First-principles data

Q: What does WC give for cubic Co4NiNb (F-43m)?
A: The density of states within about 0.2 eV of the Fermi level is 1.736 states/eV per atom, the spin polarisation near the Fermi level is -66.42 % and the largest spin moment on one atom is 0.944 μB.

Task: estimate the r2SCAN+D4 result for Mg6Ga2N (Fm-3m).
Answer: density of states within about 0.2 eV of the Fermi level 0.407 states/eV per atom

Q: What does DFT-r2SCAN give for orthorhombic VWGeSi3 (Amm2)?
A: The density of states within about 0.2 eV of the Fermi level is 0.316 states/eV per atom, the Drude plasma energy (mean over directions) is 3.785 eV and the resistivity times mean free path, ρλ (mean over directions) is 17.15 10⁻¹⁶ Ω m².

Q: What does PBEsol+SOC give for WNi4 (I4/mmm) (on the lattice of WRh4)?
A: The density of states within about 0.2 eV of the Fermi level is 1.770 states/eV per atom, the largest spin moment on one atom is 0.654 μB and the largest orbital moment on one atom, in size is 0.078 μB.

Q: What does DFT-r2SCAN give for tetragonal InAu2Y3 (P4/mmm) (ε_biax = -1% in the (100) plane)?
A: The density of states within about 0.2 eV of the Fermi level is 0.564 states/eV per atom, the energy relative to the unstrained cell is 1.541 meV/atom and the mean in-plane stress, positive in tension is -1.026 GPa.

Q: What does DFT (LDA) give for CrB-type ZrAl (Cmcm)?
A: The density of states within about 0.2 eV of the Fermi level is 0.796 states/eV per atom and the mean Fermi velocity is 3.731 10⁵ m/s.

Task: estimate the DFT (LDA) result for cubic Al3Mn5 (Im-3m).
Answer: density of states within about 0.2 eV of the Fermi level 0.729 states/eV per atom, spin polarisation near the Fermi level 6.16 % and largest spin moment on one atom 3.162 μB

Q: What does DFT-PBEsol give for InGaSe2 (R3m)?
A: The density of states within about 0.2 eV of the Fermi level is 0.285 states/eV per atom, the mean Fermi velocity is 6.594 10⁵ m/s, the shear modulus (Hill average) is 23.73 GPa, the Young's modulus (Hill average) is 62.01 GPa, the elastic constant C11 is 86.24 GPa and the elastic constant C12 is 39.94 GPa.

Q: What does r2SCAN+D3(BJ)-ATM give for orthorhombic MoP2 (Cmc21) (strained +4.5% in shear between [001] and [010])?
A: The density of states within about 0.2 eV of the Fermi level is 0.161 states/eV per atom, the energy relative to the unstrained cell is 14.79 meV/atom and the shear stress is 7.191 GPa.

Task: estimate the optB88-vdW result for cubic WV4Ti (F-43m).
Answer: density of states within about 0.2 eV of the Fermi level 1.557 states/eV per atom

Task: estimate the r2SCAN+D3(BJ) result for rhombohedral TiF (R-3m) (3 GPa).
Answer: density of states within about 0.2 eV of the Fermi level 0.313 states/eV per atom and mean Fermi velocity 1.647 10⁵ m/s

Q: What does DFT-PBEsol give for orthorhombic SnCuBa (Imm2) (with the lattice vectors of BaAgSn)?
A: The density of states within about 0.2 eV of the Fermi level is 0.322 states/eV per atom, the Drude plasma energy (mean over directions) is 1.879 eV and the resistivity times mean free path, ρλ (mean over directions) is 56.77 10⁻¹⁶ Ω m².